Computed values

Crystal & Symmetry & System & Theory & Defect formation energy [eV] \\
\hline
GaSe2 & P-1, #2 & V_Se (q = 0), at the Se-rich extreme & r2SCAN+D4 & 0.87 \\